According to rev-vdW-DF2, InB2N2As (#156) has a computed electronic band gap of 0.00 eV.
At the AM05 level, NiAg (R-3m) (on the lattice of NiCu) shows a net magnetization of 0.05 Bohr magnetons per atom.